Simulation summary

| compound | system | functional | remark | result |
|---|---|---|---|---|
| dried amorphous SiO2, with strained, exposed Si and 1.4 free OH per nm² | C atom (bonded to 3 H and C) of intact adsorbed BuNH2, coverage 0.69 per nm² | r2SCAN on r2SCAN+rVV10 geometries | one small patch, and a learned potential made the glass; the surface is metastable, as it has a lower form | Q_Bader of C (ground state) 0.01 e; Bader charge on C in the core-hole state, including the charge of the hole -1.11 e; adsorbate Bader electron gain in the core-hole state (overstates charge transfer) 0.05 |
| amorphous HfF4 | reaction HfCl2* + 2 F* → Hf vacancy + HfF2Cl2(g) at a top Hf atom (originally bonded to 6 F), surface unit cell of 1.39 nm² | RPBE//r2SCAN+rVV10 | not checked against measurements; one site of one small amorphous model | etch product desorption energy 0.40 eV |